Simulation summary

cubic diamond (carbon), substitutional Cr, charge state +1, 1 unpaired electron by r²SCAN (remark: rough, as its electronic state depends on the k-points; sensitive to a small gap between the defect's levels) => stretching force constant between Cr and C (the 4 nearest C) 27.8 eV/Å²